rev-vdW-DF2 gives RuO3 adsorbed on Ru(0001) precovered with 15.7 Si per nm² (1.02 nm² cell) (remark: the surface itself rearranges; an adsorbed state may be short-lived; the layer is metastable) a net Bader charge of the adsorbate of -4.46 e, an adsorption-induced work function shift Δφ of -0.52 eV and a highest-frequency harmonic mode of the adsorbate of 589 cm^-1.